Computed values

Task: estimate the rev-vdW-DF2 result for BH3(a) → BH2(a) + H(a) on the Mo(321) surface with a preadsorbed chlorine density of 7.2 atoms/nm² (1.11 nm² cell) (remark: not checked against measurements; the layer rearranges into a higher form than its reference, and a lower one may exist).
Answer: reaction energy (each species adsorbed separately) -0.52 eV

Task: estimate the ωB97X-D3(BJ) result for the reactant complex of the gas-phase abstraction Co(tmeda)Cl2 + NH2 → Co(CH3N(CH2)CH2CH2N(CH3)CH3)Cl2 + NH3 (triplet; tmeda: tetramethylethylenediamine) (remark: spin-contaminated).
Answer: C-H distance (bond that the reaction breaks) 1.10 Å, C-H Mayer bond order (bond that the reaction breaks) 0.94, N-H distance (bond that the reaction forms) 2.53 Å and N-H Mayer bond order (bond that the reaction forms) 0.00

Task: estimate the RPBE//r2SCAN+rVV10 result for the etch step *Ga + *AsH + HCl(g) + H2O(g) → *Ga-Cl + *AsH-H + H2O(g) (HCl splitting its H-Cl bond over Ga and AsH, with H2O as the proton's relay) on GaAs(100)-(2×2) surface whose top layer is As dimers, each with one H (1.28 nm² cell) (remark: not checked against measurements).
Answer: co-adsorption energy of both molecules before reaction (negative if bound) -0.06 eV, reaction energy (from the separated reactants to the separated products) -0.37 eV, reaction energy (from the separated reactants to the adsorbed products, before desorption) -0.36 eV and desorption energy of the gaseous product -0.02 eV

Task: estimate the HISS result for hydrogen interstitial close to the amorphous ZrO2/amorphous Al2O3 interface (0.3 Å into the amorphous Al2O3 from interface 2, bonded to 1 O at charge +1, bonded to 2 Zr at charge -1) (remark: one site in one model; the same calculation in HSE06 missed its lab check).
Answer: transition level above valence band of amorphous ZrO2 (+1/-1) 4.13 eV

Q: What does HSE06 on r2SCAN geometries give for a Ga atom (bonded to 3 O and 1 H; to 4 O without the defect; 1.79 Å from the defect) at an O vacancy holding two H (charge +2; as one H on metal and a hydroxyl; the missing O was bonded to 1 In and 2 Ga; nearest metals Ga at 1.8 Å, Ga at 1.9 Å, In at 2.5 Å, Ga at 3.2 Å and Ga at 3.6 Å) in amorphous In-Ga mixed oxide with a molar In-to-Ga ratio of 1:5 (remark: such values missed their lab check; a learned potential made the glass)?
A: The quadrupole coupling C_Q of ⁷¹Ga is 45.9 MHz.

Q: What does PBEsol + Landauer transport give for Co at the Σ17 (410)[001] symmetric tilt grain boundary in fcc Cu (substituting for Cu, 1.26 solute atoms per nm²) (remark: the same calculation in r2SCAN missed its lab check on pure metals' clean boundaries; the functionals differ widely on the added resistance; what a magnetic solute adds depends strongly on the functional; may not be converged)?
A: The specific resistance added to the clean boundary's is 0.089 fΩ m², the specific resistance is 0.217 fΩ m², the mean electron reflection probability is 19.8 % and the Landauer conductance per area is 0.9125 ×10¹⁵ S/m².

Task: estimate the r2SCAN+rVV10 on rescaled rev-vdW-DF2 geometries result for H substituting for one Co atom at a depth of 3.0 Å in Co/Si-terminated CoSi(100) (H sits at the side of the vacancy, whose formation is included) (remark: the same calculation in rev-vdW-DF2 missed its lab check on pure metals; the slab may have a lower magnetic state).
Answer: segregation energy (from the like site 4.3 Å deep, negative if this site is favored) -0.16 eV

Q: What does PBEsol on HSE06 geometries give for the complex formed by an O-site vacancy and Ca at the Zr position in baddeleyite (zirconia) (charge -1, spin 1/2, on the O site with 3 Zr at a mean 2.09 Å, about C1 symmetry, nucleus: Zr with 6 O at 2.05 to 2.27 Å, 3.48 Å from the atom with the most spin) (remark: hardly checked against measurements for such a metal; much of the isotropic part may be the PAW potential's error; the isotropic part is numerically unsure by about 3 MHz; the orbital term is left out, and may be large; the isotropic part lacks core polarization)?
A: The isotropic ⁹¹Zr hyperfine coupling a is -50.4 MHz.

Q: What does r2SCAN+rVV10 give for polar orthorhombic (Pca21) ZrO2 with Zn on 3.12% of the cation sites and compensating vacancies on 1.56% of the O sites (clamped to the polar phase's (001) plane at -2% biaxial strain, in its own lowest orientation, one quasi-random Zr31ZnO63 cell) (remark: not checked against measurements)?
A: The energy relative to the polar Pca21 film is -24.0 meV per formula unit.

Q: What does r2SCAN on r2SCAN+rVV10 geometries give for a surface Hf atom (bonded to 5 O, and to 2 F of the adsorbate; 0.8 Å below the adsorbate-free surface's top heavy atom) beside intact adsorbed WF6 on clean monoclinic HfO2(001) slab (coverage 0.95 per nm²) (remark: the surface is metastable, as it has a lower form; at best metastable, as a reacted form is lower; a bond of the surface opens)?
A: The Bader charge of Hf (ground state) is 2.61 e and the Bader charge of Hf (with the core hole, counting its charge) is 2.78 e.

Q: What does PBEsol on r2SCAN+rVV10 geometries give for a ferroelectric Pca2_1 HfO2(001) film sandwiched between Ti-terminated TiN(111) electrodes under short-circuit conditions (8 cation planes thick, rock-salt TiN strained to fit the film, abrupt single-domain model, polarization counted from cubic fluorite, with 1/2 O removed and 1/2 F added for each outermost cation at its top interface, polarized away from the top interface) (remark: not checked against measurements)?
A: The shift of the top interface's electron barrier from the stoichiometric interface's is 0.18 eV.

Q: What does r2SCAN with HSE06 band edges give for Pt at the Dy position in dysprosium oxide (Ia-3, cubic) (on the 24d site with 6 O neighbours at a mean 2.28 Å) (remark: spin-orbit coupling matters here, and is left out; less sure for a partly filled d or f shell; the carriers may be the host's own; a charge may not be stable; the host's gap may be too narrow)?
A: The transition level above valence band (+3/+2) is 0.43 eV and the transition level below conduction band (+3/+2) is 5.02 eV.

Task: estimate the r2SCAN with HSE06 band edges result for Co in an interstitial position in hafnon (hafnium silicate) (remark: a lower state may be missing; less sure for a partly filled d or f shell; the host's gap may be too narrow).
Answer: transition level above valence band (+2/+1) 2.84 eV, transition level below conduction band (+2/+1) 4.41 eV, transition level above valence band (+1/0) 5.22 eV, transition level below conduction band (+1/0) 2.02 eV, transition level above valence band (0/-1) 5.52 eV and transition level below conduction band (0/-1) 1.73 eV

Q: What does r2SCAN give for an In atom (bonded to 5 O; 3.22 Å from the defect) at interstitial H (charge -1; as H on metal; nearest metals In at 1.7 Å, In at 3.1 Å, In at 3.1 Å, In at 3.2 Å and In at 3.5 Å) in am-In2O3 (remark: not checked against measurements; a learned potential made the glass; usually not the lowest form at this charge; includes a lasting rearrangement of the glass; without the cell's charged background, about 0.2 eV higher per unit of positive charge; with the core hole its sign may differ)?
A: The initial-state In 1s binding-energy shift (relative to its element's mean in the defect-free film) is 0.21 eV and the initial-state In 1s binding-energy shift (relative to the same atom without the defect) is -0.03 eV.

Q: What does RPBE//r2SCAN+rVV10 give for the reaction La(dmae)3* → La vacancy + La(dmae)3(g) (dmae = 2-dimethylaminoethoxide) at a top La atom (originally bonded to 9 F) on (0001)-oriented LaF3 surface (1.33 nm² cell) (remark: not checked against measurements; a state may be metastable; crowded by its periodic images)?
A: The desorption energy of the etch product is 1.25 eV.

Task: estimate the LDA on PBEsol geometries result for antisite disorder in Al2La (Fd-3m) (long-range order parameter 0.01, where 1 is ordered and 0 random) (remark: the lattice partly rebuilt itself on relaxing; a cell changed shape, which a film might not allow; not fully relaxed).
Answer: density of states at the Fermi level 0.64 states/(eV atom) and energy above the perfect crystal 0.254 eV/atom